Simulation summary

formula  system  method  remark  result
amorphous SiO$_2$ slab bearing 1.4 free OH groups per square nanometer  one impact of a neutral 35 eV Ar atom, normal incidence, impact line 0.34 Å from an O atom 0.6 Å below the top and 1.46 Å from a Si atom 1.2 Å below the top, slab at 0 K  DFT (r2SCAN)  not checked against measurements; one trajectory, not a mean; a learned potential made the glass  post-impact energy change, relaxed slab holding the Ar plus departed species at rest, referenced to the pristine slab plus free projectile 2.74 eV
fluorinated monoclinic HfO2(-111), with 18.3 F per nm²  one impact of a neutral 5 eV F atom, incident along the normal, aimed at a point 0.1 Å from the highest Hf atom, on a line that passes 0.54 Å from F 1.8 Å above the top and 0.10 Å from Hf at the top, slab at 0 K  r2SCAN+rVV10 on r2SCAN geometries  not checked against measurements; one trajectory, not a mean  post-impact energy change, relaxed slab holding the F plus departed species at rest, referenced to the pristine slab plus free projectile -1.04 eV
bare Mo(110)  one impact of a neutral 50 eV Ar atom, incident along the normal, aimed at a point 0.1 Å from the highest Mo atom, on a line that passes 0.10 Å from Mo at the top and 1.47 Å from Mo 2.1 Å below the top, slab at 0 K  r2SCAN+rVV10 on r2SCAN geometries  not checked against measurements; not converged with the k-mesh; one trajectory, not a mean  ΔE from the pre-impact slab and free projectile to the relaxed slab and everything that left it, at rest 3.07 eV
β-phase Si$_3$N$_4$(0001), clean and reconstructed  one impact of a neutral 5 eV O atom, normal incidence, impact line 1.78 Å from a N atom 0.8 Å below the top and 0.46 Å from a Si atom 1.9 Å below the top, slab at 0 K  r2SCAN+rVV10 on r2SCAN geometries  not checked against measurements; one trajectory, not a mean  post-impact energy change, relaxed slab holding the O plus departed species at rest, referenced to the pristine slab plus free projectile -3.20 eV
Si(100)-(2×1), with one F on each dimer atom  one impact of a neutral 5 eV F atom, incident along the normal, on a line that passes 1.31 Å from Si 2.5 Å below the top and 0.63 Å from Si 3.9 Å below the top, slab at 0 K  PBEsol on r2SCAN geometries  not checked against measurements; one trajectory, not a mean  post-impact energy change, relaxed slab holding the F plus departed species at rest, referenced to the pristine slab plus free projectile -2.80 eV
GaN(0001) at an Cl coverage of 3/4 relative to the outermost Ga atoms  one impact of a neutral 25 eV Xe atom, normal incidence aimed 1.42 Å from Cl and 0.16 Å from Ga, these being 1.8 Å above and 0.1 Å below the top respectively, slab at 0 K  DFT (r2SCAN)  not checked against measurements; one trajectory, not a mean; too near zero to tell its sign  ΔE from the pre-impact slab and free projectile to the relaxed slab and everything that left it, at rest 0.00 eV
two-dimensional WSe$_2$ monolayer  one impact of a neutral 35 eV Ar atom, θ$_{in}$ = 0°, aimed 0.1 Å from the topmost atom, here Se, along a line 0.10 Å from Se in the top level and 1.81 Å from W 1.7 Å below the top level, surface at 0 K  r2SCAN+rVV10 on r2SCAN geometries  not checked against measurements; one trajectory, not a mean  ΔE from the pre-impact slab and free projectile to the relaxed slab and everything that left it, at rest 5.59 eV
bare a-Al$_2$O$_3$  one impact of a neutral 25 eV Ar atom, θ$_{in}$ = 0°, aimed 0.1 Å from the topmost atom, here O, along a line 0.10 Å from O in the top level and 1.49 Å from Al 0.5 Å below the top level, surface at 0 K  PBEsol on r2SCAN geometries  not checked against measurements; one trajectory, not a mean; a learned potential made the glass  ΔE from the pre-impact slab and free projectile to the relaxed slab and everything that left it, at rest 0.34 eV